Computed values

## interstitial H near the interface of pseudomorphic Si on Si0.75Ge0.25(001), 6.8 Å into the Si from interface 1, bonded to 2 Si at charge +1, bonded to 1 Si at charge -1
TASK results
remark: one site in one model; shallow levels aren't counted; its depth differs with its charge
stable charge state at the VBM of Si0.75Ge0.25: 1 e
stable defect charge state at E_F = E_C of Si0.75Ge0.25: -1 e

## Si (Fd-3m), Bi at an Si lattice site, negative Frank partial (vacancy type),, Burgers vector 1/3⟨111⟩, line along ⟨110⟩, fault plane (111), core structure: 5/7 ring, with every atom fourfold, one defect per 15.4 Å of line
r2SCAN results
remark: not checked against measurements
charge transition level ε(+1/0) at the dislocation core, relative to the bulk VBM: 0.48 eV

## hydroxylated m-ZrO2(001) (7.5 μ-OH per nm²), band of the O-H stretch of hydrogen-bonded OH bonded to two Zr (3 modes per cell) at the reacting site before the step O-H* + SiMe3(NMe2) → O-SiMe3* + HNMe2, 1.1 nm² cell
rev-vdW-DF2 results
remark: such values missed their lab check in r2SCAN+rVV10
intensity-weighted average harmonic wavenumber: 3395 cm^-1

## reactant complex of the gas-phase addition WO2Cl2 + SiCl(CH3)3 → WO(Si(CH3)3(O))Cl3, singlet
PW6B95-D3(BJ)//ωB97X-D3(BJ) results
remark: not checked against measurements
ΔH_298 with respect to the isolated reactants: -23.6 kJ/mol

## HfZrO4 (Pc), yttrium–nitrogen complex (Y(Zr)–N(O)), polar orthorhombic phase, Hf and Zr in alternate (001) planes, charge +3, at a 3-fold site of O, C1 symmetry, local vibrational mode: the 2nd highest of 2, mainly a stretch of O-N
r2SCAN results
remark: its lab check passed, but had no case like this
harmonic frequency: 978 cm^-1
harmonic vibrational frequency with the defect's ¹⁴N replaced by ¹⁵N: 958 cm^-1
¹⁸O-labelled mode wavenumber in the harmonic approximation (label replacing one ¹⁶O at 1.36 Å from the N of the defect): 962 cm^-1

## a-SiO2-coated MoS2 monolayer, S atom (bonded to 1 F at 1.57 Å and 3 Mo at 2.33 to 2.34 Å; bonded to the added F; 1.8 Å into the monolayer MoS2 from the interface) at an S vacancy with added 2 F (charge +2; 1.2 Å into the monolayer MoS2 from the interface) in a stack
HSE06 on HSE06+D3(BJ) geometries results
remark: one small model of the interface
IAO atomic charge of sulfur in the electronic ground state: 0.61 e

## bare 4H-SiC(11-20), etch step CF3I(g) → CF2 (near the surface, with no covalent bond to it) + F (on 1 Si) + I (on 1 C and 1 Si) (CF3I breaking its C-I bond), 1.07 nm² cell
HSE06-D3(BJ)//r2SCAN+rVV10 results
remark: not checked against measurements
barrier height measured from the adsorbed state: 0.46 eV
E_TS relative to the separated reactants: -0.70 eV
transition-state energy relative to the final state, E_TS − E_FS: 0.95 eV

## reaction Rh(acac)(cod)* + O* → Rh(cod)* + CH3C(O)2CHC(CH3)O* on Rh(111) precovered with 5.1 O per nm², 1.57 nm² cell, acac: acetylacetonate, cod: 1,5-cyclooctadiene
harmonic transition-state theory on optB88-vdW//rev-vdW-DF2 results
remark: the same calculation in rev-vdW-DF2 missed its lab check on clean surfaces' barriers; the barrier may be far too high, as the path may not begin at the reactant's lowest pose; the barrier may be too low, as DFT didn't follow the whole path; DFT didn't follow the whole path; may be too fast, as any rise to the separated fragments isn't counted
lg(k_f/s⁻¹) at 200 °C, site-normalised, unit coverages: -3.5
lg(k_f/s⁻¹) at 300 °C, site-normalised, unit coverages: -0.7
lg(k_f/s⁻¹) at 400 °C, site-normalised, unit coverages: 1.4